{"compound": "YCoC", "space_group": "P4/mmm", "method": "DFT (r2SCAN)", "interband ε2 at 3 eV": 9.6, "interband ε2 at 5 eV": 4.5}
{"compound": "CaNiCu", "space_group": "Cm", "method": "DFT (r2SCAN)", "interband ε2 at 0.5 eV": 56, "interband ε2 at 0.75 eV": 35, "interband ε2 at 1 eV": 31, "interband ε2 at 1.25 eV": 23, "interband ε2 at 1.5 eV": 19, "interband ε2 at 2 eV": 14}
{"compound": "MgZr3Mn2", "space_group": "P4/mmm", "method": "DFT (r2SCAN)", "calculated VBM–CBM gap [eV]": 0.00}
{"compound": "RbGeI2Br", "space_group": "Cm", "method": "r2SCAN+rVV10", "⟨V_Bader⟩(Rb) [Å^3]": 33.5, "⟨V_Bader⟩(Ge) [Å^3]": 18.4, "⟨V_Bader⟩(I) [Å^3]": 50.4, "⟨V_Bader⟩(Br) [Å^3]": 40.5}
{"compound": "Hf3Mn8Al", "space_group": "Cm", "method": "DFT (r2SCAN)", "nearest-neighbour Mn–Mn distance [Å]": 2.43, "shortest Mn–Al distance [Å]": 2.83, "shortest Hf–Mn distance [Å]": 2.86}
{"compound": "MnIr3", "space_group": "Pmm2", "method": "DFT (r2SCAN)", "largest local spin moment inside an integration sphere [μ_B]": 3.58}
{"compound": "Mg2Ag5Zn", "space_group": "Pbam", "method": "DFT (r2SCAN)", "magnesium electric field gradient (Vzz) [×10²¹ V/m²]": -0.18, "(Vxx − Vyy)/Vzz at the Mg site": 0.21, "magnitude of e²qQ/h at the Mg site [MHz]": 0.869, "highest NQR transition frequency for Mg [MHz]": 0.258, "zinc electric field gradient (Vzz) [×10²¹ V/m²]": 0.52, "(Vxx − Vyy)/Vzz at the Zn site": 0.23}
{"compound": "Cu4In", "space_group": "I4/m", "method": "DFT (r2SCAN)", "⟨V_Bader⟩(Cu) [Å^3]": 12.7, "⟨V_Bader⟩(In) [Å^3]": 16.0}